DFT-r2SCAN predicts that a neutral P monovacancy (site 1 of 3) in In3P2As [#5] (36-atom cell) has a mean outward shift of the defect site's first shell of neighbours of -0.273 Å and a largest shift of a host atom of 0.418 Å.